Calculated properties

We ran B3LYP-D4/C-PCM with no outer waters on the [Ru(OH)(H2O)5]⁺ cation in water (octahedral, S = 0) and found that its maximum harmonic frequency ω_max is 3817 cm-1. We ran RPBE//rev-vdW-DF2 on the (100) platinum monosilicide surface (Pnma, orthorhombic) (outer planes as cut: Pt/Pt/Si/Si at depths of 0.0/0.1/1.0/1.9 Å, axes: 5.7 × 3.6 × 6.0 Å) (remark: not checked against measurements) and found that its specific surface energy (at mid-range chemical potentials) is 1.4 J m-2. We ran RPBE//rev-vdW-DF2 on the splitting of MoO(OH)Cl2* into MoOCl2* and OH* on the Mo5Si3(110) surface with silicon as the outermost layer (remark: a bond is so stretched that an adsorbate may be little more than its pieces; the barrier may be far too high, as the path may not begin at the reactant's lowest pose; no saddle, as the path falls straight to the products) and found that its energy of the highest point on the proposed path relative to the adsorbed reactant is 0.66 eV. We ran CCSD(T)//ωB97X-D3(BJ) on the gas-phase dissociative ionization e⁻ + TiCl(OEt) → TiCl + OEt⁺ (rearranged) + 2 e⁻ (remark: not checked against measurements) and found that its reaction threshold energy from thermochemistry at 0 K is 11.44 eV. We ran HISS on the O_P defect in zinc-blende gallium monophosphide (F-43m, cubic) (spin state with total moment 0 μB for defect charge +1 and 1 μB for defect charge 0) (remark: this level is far from its measurements; this method missed its lab check) and found that its (+1/0) CTL above the VBM is 1.63 eV and its (+1/0) CTL below the CBM is 0.91 eV. In experiments on GaP (F-43m), the defect level above the valence band is 1.4515 eV (for O, donor, photoneutralization threshold) and the defect level below the conduction band is 0.896 eV (for O, deep donor). We ran HSE06 on r²SCAN geometries on a Ga atom (bonded to 4 O; 3.51 Å from the defect) at an O vacancy (charge +2; the missing O was bonded to 3 In; nearest metals In at 2.3 Å, In at 2.5 Å, In at 2.6 Å, In at 2.6 Å and Ga at 3.5 Å) in amorphous In-Ga mixed oxide with a molar In-to-Ga ratio of 3:1 (remark: such values missed their lab check; a learned potential made the glass) and found that its quadrupole interaction constant C_Q of the ⁷¹Ga nucleus is -18.3 MHz. We ran r²SCAN+rVV10 on the reaction O-H* + (O)2WF4* → (O)3WF3* + HF (later ligand exchange; following O-H* + WF6 → O-WF5* + HF and then O-H* + O-WF5* → (O)2WF4* + HF; the grafted W is bonded to two O of the surface) on amorphous SiO2 with 4.1 OH per nm² (1.45 nm² cell) (remark: may be largely strain; one patch of a glass that a learned potential made) and found that its product-state bond length of the newly formed W–O bond is 1.91 Å. We ran r²SCAN+rVV10 on monoclinic (P21/c) HfO2 with Al on 12.5% of the cation sites and compensating vacancies on 3.12% of the O sites, with the dopants filling adjacent cation planes in turn, normal to the polar phase's a axis (relaxed lattice, Hf28Al4O62 simulation cell) and found that its monoclinic angle is 99.6 degrees and its cell volume divided by the number of cation sites is 33.41 Å^3. We ran PBE0-D3(BJ) on gaseous GeF4(OH2) and found that its molecular dipole is 4.44 D, its energy of the highest-lying occupied molecular orbital is -11.06 eV, its calculated frontier orbital energy gap is 9.49 eV, its E_ZPE is 92.1 kJ mol⁻¹, its standard-state entropy at 298 K is 375 J/(mol K) and its strongest IR band position (harmonic) is 509 cm-1. When Be-substituted wurtzite AlN, 12.5% on cation sites, with 4.17% of N sites vacant to compensate (fully relaxed Al42Be6N46 supercell, one special quasi-random structure) is calculated with r²SCAN+rVV10, the cell volume divided by the number of cation sites is 20.41 Å^3, the c/a axial ratio is 1.598 and the average internal cell parameter u, in units of c is 0.3835. We ran DFT-PBEsol on the Si_B defect in boron nitride (F-43m, cubic) (q = +1) and found that its Si–N interatomic distance (4 closest N neighbours) is 1.69 Å and its Si–N bond-stretching stiffness for each of the 4 N atoms closest to Si is 24.2 eV/Å². We ran HSE06 (partly with r²SCAN force constants) + T-matrix and Boltzmann transport on Ti on Al's site in zinc-blende AlAs (F-43m) (charge +1, no free-carrier scattering, 1e20 defects/cm³) (remark: the same calculation in r2SCAN missed its lab check on dopants that give free carriers; the defect's scattering is probably a little low) and found that its thermal conductivity (lattice part, 200 K) is 60.5 W/(m K), its thermal conductivity (lattice part, 400 K) is 35.3 W/(m K) and its thermal conductivity (lattice part, 600 K) is 25.3 W/(m K). When gaseous WBr5⁻ (triplet, anion of: tungsten pentabromide) is calculated with ωB97X-D3(BJ), the ZPVE is 0.112 eV, the lowest harmonic vibrational wavenumber is 47 cm-1 and the harmonic wavenumber of the highest-frequency mode is 284 cm-1. When an isolated neutral Ca–Kr atom pair (different orbitals for different spins, lowest state found) is calculated with scalar-relativistic r²SCAN, the mean-square total spin ⟨S²⟩ at a distance of 0.25 Å is 0.00, the mean-square total spin ⟨S²⟩ at a distance of 0.3 Å is 0.00, the mean-square total spin ⟨S²⟩ at a distance of 0.35 Å is 0.00, the mean-square total spin ⟨S²⟩ at a distance of 0.4 Å is 0.00, the mean-square total spin ⟨S²⟩ at a distance of 0.45 Å is 0.00 and the mean-square total spin ⟨S²⟩ at a distance of 0.5 Å is 0.00. We ran DFT-HSE06 on O interstitial in amorphous InGaZnO4 (cooling rate 270 K/ps) (site relaxing to a peroxide at q = 0, first O: d(O–Zn) = 1.94, 1.98 Å, second O: d(O–Zn) = 1.93 Å, d(O–In) = 2.15 Å) (remark: a learned potential made the glass; not checked against measurements, and a related check on crystals missed; one site in one model) and found that its (0/-2) CTL above the VBM is 1.67 eV. When a single Al adatom on Si(100)-(2×1):H (1 H per Si dimer atom) is calculated with r²SCAN+rVV10 (remark: this method missed its lab check on metal adatoms), the ΔE_ads from the free atom (negative = exothermic) is -1.241 eV.